First-principles data

Within r2SCAN+rVV10, polar o-HfO2 with 6.25% of the cations replaced by In and 1.56% of the O sites left vacant as compensation (coherent with the (111) plane of the polar phase at 0% biaxial strain, in its own most stable orientation, one SQS supercell (Hf30In2O63)) is found to have an average effective coordination number of In of 6.1, a mean In bond length of 2.180 Å, an average effective coordination number of Hf of 6.7, a mean Hf bond length of 2.129 Å, an average effective coordination number of O of 3.4 and a mean O bond length of 2.131 Å.